Simulation summary

Crystal & Space group & Case & observed & Theory & Remark & Work function Φ [eV] \\
\hline
CuSnO$_2$ & P4mm & ultrathin sheet, 1 ML & - & LDA & - & 5.57 \\
Sc$_3$Al & - & (111)-oriented slab, ca. 10 Å thick, outermost scandium exchanged for magnesium & - & LDA & - & 4.06 \\
ε-tantalum nitride(10-10) & P-62m & 15.1 Å thick layer & TaN (phase not stated): work function 4.3 eV (film, approximate, gate metal) & r2SCAN & - & 3.74 \\
ordered Sn$_{0.5}$Si$_{0.5}$STe & Pm & ultrathin sheet, 2-layer & - & PBE+D3(BJ) & doubtful & 5.19 \\